Computed values

PBEsol run on rhombohedral AlBN2 in R3m finished: cell volume per atom = 8.2 Å3/atom
r2SCAN+D3(BJ) run on monoclinic LiYCl4 in C2/m, -1% strain applied along the [010] axis finished: cell volume per atom = 24.8 Å3/atom